First-principles data

GGA-PBEsol predicts that CaPdAgZn intermetallic (R3m, No. 160) has a minimum optical phonon frequency ω_min at the Γ point (imaginary modes negative) of 75.29 1/cm.
GGA-PBEsol predicts that a Si_Al center in TaFe2Al intermetallic (P4/mmm, No. 123) (1 out of 8) (remark: doubtful) has a total magnetization of the cell of 0.215 μ_B and a maximum site-projected spin moment of 0.017 μ_B.